PBEsol predicts that TaSbV2O10 (P4) (+0.8% biaxial strain in the (001) plane) has a (001) out-of-plane strain of -0.117 %.
r2SCAN predicts that ScBa2NbO6 (P4/mmm) (biaxial ε∥ = -0.8%, (001) plane) has a (001) out-of-plane strain of 0.511 %.
PBEsol predicts that RuNiAl2 (P4/mmm) (+2% biaxial strain in the (001) plane) has a (001) out-of-plane strain of -1.363 %.
PBEsol predicts that Sr2ZrRuO6 (I4/m) (+2% biaxial strain in the (001) plane) has a (001) out-of-plane strain of -1.032 %.